DFT results

Compound	Space group	Method	B$_0$ [GPa]
GeO$_6$Pb$_2$Ti	#225	DFT (r2SCAN)	196
Fe$_2$MnNb$_2$Si	#63	DFT (r2SCAN)	194
CsIr$_3$O$_6$	#176	DFT (r2SCAN)	60
B$_2$Co$_2$Sc	#139	DFT (r2SCAN)	184
NiPt$_2$	#164	DFT (PBEsol)	261
Zr36In18N19	P3m1	DFT (r2SCAN)	141
Hg4CdSe5	I-4m2	r²SCAN+rVV10	52
MnPt4	Cmmm	DFT (r2SCAN)	235